{"compound": "ScPb2TaO6", "space_group": "C2/m, No. 12", "method": "DFT (PBE)", "mean electron mass [electron masses]": 0.30}
{"compound": "W4SeS7", "space_group": "Cm", "system": "-2% biaxial strain in the (100) plane", "method": "r2SCAN+D3(BJ)", "remark": "doubtful", "mean electron mass [electron masses]": 0.48}
{"compound": "RbLiTa2O6", "space_group": "Pmm2, No. 25", "system": "uniaxial strain ε = -1% along [100]", "method": "optB88-vdW", "mean electron mass [electron masses]": 0.49}
{"compound": "Cu4ClI3", "space_group": "Cm, No. 8", "system": "under 0.5 GPa", "method": "vdW-DF", "mean electron mass [electron masses]": 0.22}
{"compound": "MoWS4", "space_group": "C2/m, No. 12", "system": "+0.5% isotropic strain within the (100) plane", "method": "PBE+D3(BJ)", "remark": "doubtful", "mean electron mass [electron masses]": 0.59}
{"compound": "Rb4HfPtBr12", "space_group": "P-3m1, No. 164", "method": "DFT (PBEsol)", "mean electron mass [electron masses]": 0.84}
{"compound": "Ba4Ti2PtO10", "space_group": "Cmce", "system": "+2% uniaxial strain along [010]", "method": "DFT (PBE)", "remark": "doubtful", "mean electron mass [electron masses]": 1.45}
{"compound": "LuScTa2O8", "space_group": "P2, No. 3", "system": "uniaxial strain ε = +1.5% along [001]", "method": "DFT (PBE)", "remark": "doubtful", "mean electron mass [electron masses]": 2.16}